When monoclinic Ca2CoMgRh (space group #15) is calculated with DFT (PBEsol), the mean distance from Rh to its 3 nearest neighbours is 2.565 Å and the mean distance from Co to its 3 nearest neighbours is 2.543 Å.
When monoclinic Ca4CoMg2Rh3 (space group #5) is calculated with DFT (PBEsol), the mean distance from Rh to its 3 nearest neighbours is 2.602 Å and the mean distance from Co to its 3 nearest neighbours is 2.561 Å.